Simulation summary

Compound; Space group; Functional; Result
CoNiCu; I4mm; MACE-MPA-0 (machine-learned potential); wavenumber of the lowest-lying optical phonon at the Brillouin zone centre (negative if imaginary) 148.0 cm-1
In3PAs2; Imm2; SevenNet-0 (machine-learned potential); wavenumber of the lowest-lying optical phonon at the Brillouin zone centre (negative if imaginary) 57.18 cm-1
ordered RuGa0.5Al0.5; P4/mmm; PET-OMAD-S (machine-learned potential); wavenumber of the lowest-lying optical phonon at the Brillouin zone centre (negative if imaginary) 134.9 cm-1
BaTaSbO6; P312; PBEsol; "wavenumber of the lowest-lying optical phonon at the Brillouin zone centre (negative if imaginary) 86.61 cm-1; average ε_∞ 3.825; direction-averaged n(0) 1.956; refractive index difference n_e − n_o -0.249"
ordered Hf0.5Ti0.5N; P-6m2; PET-OMAD-S (machine-learned potential); wavenumber of the lowest-lying optical phonon at the Brillouin zone centre (negative if imaginary) 184.2 cm-1
IrPd2NiGe2; P-4m2; PET-OMat-S (machine-learned potential); wavenumber of the lowest-lying optical phonon at the Brillouin zone centre (negative if imaginary) 63.01 cm-1
ordered In0.5Ga0.5Se; P-3m1; PBE+D3(BJ); wavenumber of the lowest-lying optical phonon at the Brillouin zone centre (negative if imaginary) 12.13 cm-1
InGa2P2As; Imm2; PET-MAD-S 1.6 (machine-learned potential); wavenumber of the lowest-lying optical phonon at the Brillouin zone centre (negative if imaginary) 66.41 cm-1